intermetallic V3Mn6Zn2Cd (Cmmm, no. 65) by DFT-r2SCAN (remark: doubtful) => mean separation ⟨d⟩ between cadmium and its 14 closest neighbors 2.895 angstrom